Calculated properties

Crystal  Theory  Remark  Result
one C atom on free-standing monolayer h-BN with a four-atom hole (one B and its three neighbours)  r2SCAN+rVV10  not checked against measurements; roughly relaxed, and needn't be a minimum or a saddle  E − E_free atom with the atom fixed at the bottleneck of the widest channel -0.25 eV
one Sc atom on free-standing monolayer 1T-TiS2 with one S vacancy in the upper face  rev-vdW-DF2 on r2SCAN+rVV10 geometries  the same calculation in r2SCAN+rVV10 missed its lab check  energy at the penetration transition state, referenced to the free atom -3.93 eV; transition-state energy for passing through the sheet, relative to an adatom on the pristine sheet 2.17 eV
single V atom on freestanding monolayer 1H-MoSe2 with one Mo and its six coordinating Se atoms removed  RPBE on r2SCAN+rVV10 geometries  the same calculation in r2SCAN+rVV10 missed its lab check; the top is a crossing of two electronic states; includes a lasting relaxation of the sheet; the empty opening is metastable  energy at the penetration transition state, referenced to the free atom -5.57 eV; transition-state energy for passing through the sheet, relative to an adatom on the pristine sheet -4.02 eV